Computed values

According to LDA, V2Ru2CoNiPt2 in No. 47 (m/n superlattice, m = 1, n = 1) has a density of states within about 0.4 eV of the Fermi level of 0.947 states/eV per atom.
At the PET-OMAD-S (machine-learned potential) level, SbP5 in No. 8 shows a volume of 20 Å³/atom.
According to PET-OMAD-S (machine-learned potential), Mg2ZnAl2 in P2/m (remark: doubtful) has a volume of 18 Å³/atom.
According to r²SCAN, Ta2Pd in No. 140 has a volume of 17 Å³/atom.
According to MS2, TaWN in P4/nmm (remark: doubtful: it includes the strain energy of another functional's geometry) has an energy of formation of -0.7 eV/atom.
According to r²SCAN, ordered Mo0.5W0.5N in No. 187 (m/n superlattice, m = 4, n = 4) has a volume of 10 Å³/atom.
At the GGA-PBEsol level, VPdAu in Pmmn (2 + 2 superlattice) shows a volume of 15 Å³/atom.
At the r²SCAN level, Fe4Co2SiGe in Pmn21 (2 + 2 superlattice) shows a net moment of 1.4 μB/atom.
According to HSE06+D3(BJ), TaNbS4 in P3m1 (4 + 4 superlattice) has a calculated band gap of 0.0 eV.
At the HSE level, Pd2AlGa in P4/mmm (3 + 3 superlattice) (remark: doubtful: the k-mesh, or the interpolation on it, may be too coarse) shows a shear modulus (Hill average) of 44.81 GPa and a Young's modulus (Hill average) of 122.7 GPa.
According to RPA@r2SCAN, AlB2-type calcium disilicide in No. 191 has an energy of formation of -0.2 eV/atom. Experiment gives CaSi2 (C12, R-3m) a formation enthalpy of -151 kJ/mol (298 K).
At the GGA-PBEsol level, LaPtCu2 in No. 160 shows a density of states within about 0.4 eV of the Fermi level of 0.455 states/eV per atom.
According to r2SCAN-L, TiPtNiCd in No. 119 has a density of states within about 0.4 eV of the Fermi level of 0.724 states/eV per atom.
At the LDA level, Ag2Au in No. 164 shows a density of states within about 0.4 eV of the Fermi level of 0.259 states/eV per atom.
According to r²SCAN, ZrTaNbN in P4mm (1 + 1 superlattice) has a density of states within about 0.4 eV of the Fermi level of 0.691 states/eV per atom.
At the r²SCAN level, AgAuGa2S4 in I-4 (1 + 1 superlattice) shows a mean electron mass of 0.13 m_e.